Calculated properties

Calculations on KCuS [No. 62] with DFT-PBE yield an E_f of -0.76 eV per atom.
With DFT (r2SCAN), we obtain for RaYMn2O5 [No. 123] an E_f of -2.77 eV per atom.
With DFT-PBE, we obtain for V3N2 [No. 139] an E_f of -0.89 eV per atom.
Calculations on CsPdBr3 [P63/mmc] with r²SCAN+rVV10 yield an E_f of -1.08 eV per atom.
Calculations on LiLaSbAs [No. 129] with DFT-PBE yield an E_f of -1.01 eV per atom.
With revPBE+D3, we obtain for (C4H8O2)(Cl2) [No. 12] an E_f of -0.28 eV per atom.
With DFT (r2SCAN), we obtain for LiAsSe2 [No. 14] an E_f of -0.58 eV per atom.
Calculations on Ca3Cu2Zn2P4 [No. 164] with DFT-PBE yield an E_f of -0.81 eV per atom.
With r²SCAN+D3, we obtain for K4HgP2 [No. 166] an E_f of -0.50 eV per atom.
With r²SCAN+U, we obtain for V2O3 [C2/m] an E_f of -2.35 eV per atom. As measured, V2O3 (hexagonal, R-3c) has a formation enthalpy of -1218.8 kJ/mol (298 K).
With hybrid DFT (HSE06), we obtain for CsBeF3 [No. 62] an E_f of -3.28 eV per atom.
Calculations on NaCrVF6 [No. 102] with DFT-PBE yield an E_f of -2.65 eV per atom.